Simulation summary

PET-OMat-S (machine-learned potential) gives Cs2HgSnTe4 (#121) a volume of 42.3 Å³ per atom.